Simulation summary

| formula | space group | system | measured | functional | result |
|---|---|---|---|---|---|
| AgInGeSe4 | I-4, no. 82 | - | - | AMSET without the carriers' screening of phonons (r2SCAN's bands fitted to HSE06's, with spin-orbit coupling) | μn at 900 K from AMSET 88 cm²/(V s); AMSET-calculated power factor (PF) at 900 K, maximised over electron concentration 5.9 μW/(cm K²); AMSET thermopower at n = 10¹⁹ cm⁻³ and T = 900 K -217 uV/K; maximum n-type thermoelectric figure of merit at 900 K for an assumed κL 0.41; AMSET electron mobility along the second-best axis at 900 K 94 cm²/(V s); Fröhlich scattering rate for electrons in the pristine material at 900 K 95.0 per ps |
| Sr2Ti3O8 (strontium titanium oxide) | Cmm2, no. 35 | - | - | r2SCANh | clamped-ion dielectric permittivity ε(∞) 4.93; min. optical phonon freq. (Γ point) 74 1/cm; highest Γ-point phonon frequency including LO–TO splitting 873 1/cm |
| Li2BeI4 | I-42m | - | - | DFT-HSE06 | calculated minimum direct band gap 5.31 eV; calculated Eg^SOC 4.95 eV |
| Ba3PtO4 | I4/mmm | - | - | DFT-r2SCAN | average volume per atom 18.2 Å³ per atom |
| Zn3InGaO6 (zinc indium gallium oxide) | R3m, no. 160 | - | - | DFT-r2SCAN | lattice thermal conductivity along the a axis at 300 K from the Boltzmann transport equation with r2SCAN 27.89 W/mK; κ_lat,b (300 K, BTE, r2SCAN) 27.89 W/mK; phonon thermal conductivity along the c axis at 300 K from r2SCAN Boltzmann transport calculations 14.35 W/mK; phonon mean free path at 50% cumulative lattice thermal conductivity at 300 K (BTE, r2SCAN) 126.5 nm; κL (avg., isotopically pure, 300 K, r2SCAN-BTE) 24.32 W/mK; four-phonon scattering fraction for heat-carrying modes at 300 K from the Boltzmann transport equation with r2SCAN 7.0 % |
| Ba2SbCl | R-3m, no. 166 | - | - | HSEsol | formation enthalpy -1.81 eV atom⁻¹ |
| AuTl8 intermetallic | I4/mmm, no. 139 | (100) surface | - | DFT-r2SCAN | specific surface energy 0.28 J/m^2 |
| Co2VAl | Fm-3m | - | - | DFT-r2SCAN | average volume per atom 11.7 Å³ per atom |
| Dy6Ni2Ge (dysprosium nickel germanide) | Immm, no. 71 | no spin | - | DFT-r2SCAN | average volume per atom 24.1 Å³ per atom |
| ordered ScSe0.5S0.5 | R-3m, no. 166 | - | - | DFT-r2SCAN | shear elastic modulus 51 GPa; Young's modulus (Y) 130 GPa |
| β-GaS | P63/mmc | - | formation enthalpy = -209.2 kJ/mol (298 K) | r2SCAN+rVV10 | formation enthalpy -0.77 eV atom⁻¹ |
| Mg3Nb2O8 (magnesium niobium oxide) | C2/c, no. 15 | - | - | r2SCAN+U | calculated dE_g/d ln V -1.13 eV; pressure coefficient of the energy gap (dE_g/dp) 7.9 meV per GPa; calculated volume deformation potential of the minimum direct band gap -1.18 eV |